Simulation summary

a single Co adatom on Mo(110) with Zr in a quarter of its top layer
functional: GGA-PBEsol
remark: the same calculation in r2SCAN+rVV10 missed its lab check on metal adatoms; functionals disagree on its spin; the added element's arrangement is assumed
adsorption energy from the free atom (negative if bound): -5.308 eV

a single Au adatom on Cu(110) under 3% of biaxial tension
functional: RPBE
remark: the same calculation in r2SCAN+rVV10 missed its lab check on metal adatoms
adsorption energy from the free atom (negative if bound): -2.909 eV

individual gallium atom on otherwise adsorbate-free NiSi(010) (Pnma indexing, smallest lattice constant b)
functional: r2SCAN+rVV10
remark: this method missed its lab check on metal adatoms; probably depends on the cell's size; the thin slab distorts; the surface is metastable, as it has a lower form
adsorption energy from the free atom (negative if bound): -3.845 eV

single platinum adatom on rhodium (111) subjected to 3% in-plane biaxial compression
functional: GGA-PBEsol
remark: the same calculation in r2SCAN+rVV10 missed its lab check on metal adatoms
adsorption energy from the free atom (negative if bound): -5.158 eV

Y adatom on Au(111)
functional: RPBE
remark: the same calculation in r2SCAN+rVV10 missed its lab check on metal adatoms
adsorption energy from the free atom (negative if bound): -4.134 eV

single P adatom on monolayer WS2
functional: r2SCAN+rVV10
remark: not checked against measurements
adsorption energy from the free atom (negative if bound): -0.569 eV

individual Zn adatom on the (2×1) reconstruction of Si(100) with all dimer atoms singly Cl-terminated
functional: HSE06+D3(BJ)//r2SCAN+rVV10
remark: the same calculation in r2SCAN+rVV10 missed its lab check on metal adatoms
adsorption energy from the free atom (negative if bound): -0.398 eV

single copper adatom on aluminum (111) subjected to 1.5% in-plane biaxial compression
functional: GGA-PBEsol
remark: the same calculation in r2SCAN+rVV10 missed its lab check on metal adatoms
adsorption energy from the free atom (negative if bound): -3.131 eV

single F adatom on clean MgO(100)
functional: r2SCAN+rVV10
remark: not checked against measurements
adsorption energy from the free atom (negative if bound): -2.135 eV